Simulation summary

Formula; Space group; Case; Method; Remark; Formation energy [eV]
RbKBrI; P4/mmm; V_I×, 32 atoms per supercell, pure elements as reference; SCAN; doubtful: it includes the strain energy of another functional's geometry; 4.0
Cs2NiO2; I4/mmm; V_Cs×, 25 atoms per supercell, pure elements as reference; DFT (PBEsol); -; 3.1
Ga2Al5As7; P1; Ga_Al× (site 3 of 3), 28 atoms per supercell, pure elements as reference; DFT (PBE); doubtful: it includes the strain energy of another functional's geometry; 0.3
Ga2Al2SiO8; C2/m; Li_i×, 39 atoms per supercell, pure elements as reference; DFT (LDA); doubtful: it includes the strain energy of another functional's geometry; 0.3
LuTe2; P4/nmm; V_Te× (5-fold site), tellurium-rich, 24 atoms/cell; DFT (PBE); doubtful: it includes the strain energy of another functional's geometry; 3.2
hexagonal La2O3; P-3m1; neutral O vacancy (6-fold site), 30-atom cell, O-rich; PBE+D3; doubtful: it includes the strain energy of another functional's geometry; 6.5
Cs2PtCl3F3; Fmm2; neutral Cl-on-Pt antisite, 36-atom cell, from the pure elements; DFT (r2SCAN); doubtful: the cell's symmetry or starting geometry may have kept it from a lower structure; 5.9
hexagonal TiB2; -; V_B×, titanium-rich, 24 atoms/cell; PET-OMAD-S (machine-learned potential); -; 1.4
TaMoS4; P-3m1; V_S× (site 1 of 4), 36 atoms per supercell, pure elements as reference; PBE+D3(BJ); -; 3.2
γ-Ge3N4; -; V_Ge× (4-fold site), germanium-rich, 28 atoms/cell; MACE-MPA-0 (machine-learned potential); -; 5.7
monoclinic ZrO2; P21/c; neutral Zr interstitial, 24-atom cell, O-rich; DFT (PBE); -; 14.3
AlSb; I-4m2; neutral Sb-on-Al antisite, under +1.6% of biaxial strain in the (001) plane, 54-atom cell, Al-rich; DFT (PBE); doubtful: it includes the strain energy of another functional's geometry; 2.0
ScCl3; R-3; neutral Cl vacancy, under +1.5% of biaxial strain in the (0001) plane, 32-atom cell, Cl-rich; MACE-MPA-0+D3(BJ) (machine-learned potential); -; 3.3
Ga4PAsSb2; P3m1; Ga_P×, 32 atoms per supercell, pure elements as reference; DFT (PBE); doubtful: it includes the strain energy of another functional's geometry; 1.6
HfNbC2; P4/mmm; neutral B interstitial, 32-atom cell, from the pure elements; DFT (r2SCAN); doubtful; 2.8
YScTa2O8; P2; V_O× (next to 1 Sc, 1 Ta and 1 Y), 24 atoms per supercell, pure elements as reference; DFT (LDA); doubtful: it includes the strain energy of another functional's geometry; 7.4